Simulation summary

hexagonal Zr₄Al₇B (space group P6̄m2) by GGA-PBEsol (remark: doubtful: the cell and its end members may not have kept one structure) => mixing enthalpy with respect to P6/mmm ZrB₂ and P6/mmm ZrAl₂ 160.6 meV per atom